Within DFT (PBEsol), BiGaFe6 in P-6m2 is found to have an average DOS within approximately ±0.4 eV of the Fermi level of 0.783 states/eV per atom, a spin polarization ratio near the Fermi energy of -18.22 % and a largest atomic spin magnetic moment of 2.271 Bohr magnetons. Within DFT (PBE), Bi2CuZr6 in P-62m is found to have an average DOS within approximately ±0.4 eV of the Fermi level of 0.813 states/eV per atom. A neutral Ba vacancy in C15 Laves phase BaPd2 in Fd-3m (24-atom cell) was studied in r2SCAN meta-GGA, where its average DOS within approximately ±0.4 eV of the Fermi level equals 0.302 states/eV per atom. Within r2SCAN meta-GGA, the point defect B_C (site 1 of 3) in SnSi4C3Ge2 in Cm (16.7% B) is found to have an average DOS within approximately ±0.4 eV of the Fermi level of 0.176 states/eV per atom. Within DFT (PBEsol), Ga4Sb3P in P-43m is found to have an average DOS within approximately ±0.4 eV of the Fermi level of 0.040 states/eV per atom, a VRH shear modulus G of 34.18 GPa, a Young's modulus (Voigt–Reuss–Hill average) of 85.62 GPa, a GaP–GaSb mixing energy (F-43m endmembers as reference) of 48.41 meV/atom, a Poisson's ratio (Hill) of 0.253 and a Vickers hardness H_V from an empirical formula of 5.161 GPa. The point defect P_O (next to 2 Ru and 1 W) in RuWO4 in Cmmm (6.25% P) was studied in DFT (PBE), where its average DOS within approximately ±0.4 eV of the Fermi level equals 0.407 states/eV per atom. Within r2SCAN meta-GGA, C15 Fe2Zr in Fd-3m is found to have an average DOS within approximately ±0.4 eV of the Fermi level of 0.556 states/eV per atom, a spin polarization ratio near the Fermi energy of -5.90 % and a largest atomic spin magnetic moment of 2.237 Bohr magnetons. When it is measured, the ordered moment is 1.56 μB (MgCu2 type, for Fe). PtIrO4 in P-421m was studied in DFT-LDA, where its average DOS within approximately ±0.4 eV of the Fermi level equals 0.572 states/eV per atom. Within DFT-LDA, the point defect V_Ti⁰ in SnTiS3Te in P3m1 (24-atom cell) is found to have an average DOS within approximately ±0.4 eV of the Fermi level of 0.199 states/eV per atom. Within DFT (PBEsol), the point defect N_C in zirconium carbosulfide MAX phase (12.5% N) is found to have an average DOS within approximately ±0.4 eV of the Fermi level of 0.266 states/eV per atom. Within WC, the point defect Sn_Al in AlTi3Co4 in Im-3m (1 in 4) is found to have an average DOS within approximately ±0.4 eV of the Fermi level of 0.883 states/eV per atom, a spin polarization ratio near the Fermi energy of 21.89 %, a total magnetic moment per cell of 9.195 Bohr magnetons and a largest atomic spin magnetic moment of 0.651 Bohr magnetons. The point defect B_P⁰ in BAlPSb in Pmm2 (32-atom cell) was studied in DFT (PBE), where its average DOS within approximately ±0.4 eV of the Fermi level equals 0.159 states/eV per atom. CrMo2TaN4 in P-6m2 was studied in TPSS, where its average DOS within approximately ±0.4 eV of the Fermi level equals 0.478 states/eV per atom. The point defect W_Zr in D023 zirconium trialuminide in I4/mmm (12.5% W) was studied in r2SCAN meta-GGA, where its average DOS within approximately ±0.4 eV of the Fermi level equals 0.283 states/eV per atom. The point defect Ag_Au⁰ in InAgAu in F-43m (24-atom cell) was studied in DFT (PBEsol) (remark: doubtful), where its average DOS within approximately ±0.4 eV of the Fermi level equals 0.364 states/eV per atom. Within r2SCAN meta-GGA, the point defect O_N (site 3 of 3) in Nb2Ti3N5 in C2/m (1 in 15) is found to have an average DOS within approximately ±0.4 eV of the Fermi level of 0.407 states/eV per atom. Ga substituting for Ge in Cu2FeGeS4 in I-42m (1 in 4) was studied in DFT (PBEsol), where its average DOS within approximately ±0.4 eV of the Fermi level equals 0.384 states/eV per atom, its spin polarization ratio near the Fermi energy equals -31.90 %, its total magnetic moment per cell equals 15.44 Bohr magnetons and its largest atomic spin magnetic moment equals 2.977 Bohr magnetons. Within DFT (PBE), Al6Cu5Rh in Pmmm is found to have an average DOS within approximately ±0.4 eV of the Fermi level of 0.226 states/eV per atom. Within DFT-LDA, the point defect V_B⁰ in lutetium nickel borocarbide (LuNi2B2C) in I4/mmm (30-atom cell) is found to have an average DOS within approximately ±0.4 eV of the Fermi level of 0.294 states/eV per atom. Mg substituting for Cd in Nb2Cd3P4 in P-43m (1 in 12) was studied in DFT (PBEsol), where its average DOS within approximately ±0.4 eV of the Fermi level equals 0.562 states/eV per atom. Within DFT (PBEsol), a neutral La vacancy in LaPd2Zn in P63/mmc (32-atom cell) is found to have an average DOS within approximately ±0.4 eV of the Fermi level of 0.458 states/eV per atom. Within DFT-LDA, the point defect V_C⁰ (next to 2 Nb and 3 Ta) in NbTaC2 in P-6m2 (32-atom cell) is found to have an average DOS within approximately ±0.4 eV of the Fermi level of 0.393 states/eV per atom. The point defect Vac_V⁰ in CaCl2-type vanadium dioxide (24-atom cell) was studied in vdW-DF2, where its average DOS within approximately ±0.4 eV of the Fermi level equals 0.290 states/eV per atom, its spin polarization ratio near the Fermi energy equals 70.09 %, its total magnetic moment per cell equals 2.957 Bohr magnetons and its largest atomic spin magnetic moment equals 0.945 Bohr magnetons. AuCr2GaO4 in C2/m (under -1% of biaxial strain in the (001) plane (on the ordered crystal's own axes)) was studied in DFT (PBE) (remark: not the ground state), where its average DOS within approximately ±0.4 eV of the Fermi level equals 0.226 states/eV per atom, its spin polarization ratio near the Fermi energy equals 22.94 % and its largest atomic spin magnetic moment equals 2.760 Bohr magnetons.